HfTiSiGe (No. 6), biaxial ε∥ = -3%, (001) plane; r2SCAN; calculated band gap Eg 0.0 eV
AuCu3Sn4 (No. 10), biaxial ε∥ = +1%, (001) plane; PBEsol; calculated band gap Eg 0.0 eV
MoSiC2 (No. 156), biaxial ε∥ = -0.75%, (0001) plane; PBE; calculated band gap Eg 0.0 eV
Na2NiO2 (No. 36); r2SCAN0; calculated band gap Eg 4.8 eV